an As dangling bond (backed by two Ga and one In) with Se in place of the As near the interface of Al2O3 on In0.5Ga0.5As(110), 0.6 Å into the In0.5Ga0.5As from interface 1, the upper (110) face of In0.5Ga0.5As against Al2O3 | HSE (remark: one site in one model) | net spin moment (charge state +1): 1 μB | length of the Se atom's shortest bond, to Ga (charge state +1): 2.463 Å | intrinsic atomic orbital (IAO) charge of the Se atom (charge state +1): -0.22 e | largest Hirshfeld spin of one atom, on As (charge state +1): 0.68 μB
decomposition of surface-bound (CH₃)₃CNH₂ to surface-bound CH₃C(CH₂)(CH₃)NH₂ and H on Rh(111) with 7.9 coadsorbed CO per nm², 1.01 nm² cell | harmonic transition-state theory on optB88-vdW//rev-vdW-DF2 (remark: the same calculation in rev-vdW-DF2 missed its lab check on clean surfaces' barriers; any barrier to entering the layer is left out; may be too fast, as any rise to the separated fragments isn't counted) | log10 of the reaction probability per collision from the gas (300 °C, if the layer doesn't block it): 0.0
amorphous In-Zn-O with In:Zn = 2:1, In atom (with a share of the trapped electrons; neighbours O at 2.11, 2.17, 2.20, 2.27 and 2.34 Å; nearest metal In at 2.87 Å; 2.09 Å from the defect) at an O vacancy (charge 0; the missing O was bonded to 3 In; nearest metals In at 1.7 Å, In at 2.1 Å, In at 3.4 Å, In at 3.6 Å and In at 3.8 Å) | r²SCAN (remark: not checked against measurements; a learned potential made the glass; it may ionize in a larger cell; with the core hole its sign may differ) | initial-state In 1s binding-energy shift (relative to its element's mean in the defect-free film): -0.07 eV | initial-state In 1s binding-energy shift (relative to the same atom without the defect): 0.24 eV
α-cristobalite SiO₂(101) with 4.9 Q3 silanols (single Si-OH) per nm², reaction O-Zr(NMe2)3* + O → O-Zr(NMe2)2(NMeCH2)* + OH (hydrogen abstraction by a radical; following O-H* + Zr(NMe2)4 → O-Zr(NMe2)3* + HNMe2; the grafted Zr is bonded to one O and one OH of the surface), 1.63 nm² cell | r2SCAN+rVV10 (remark: not checked against measurements; other bonds change too; the starting surface has a lower form) | reaction energy (from the separated reactants to the separated products): -1.34 eV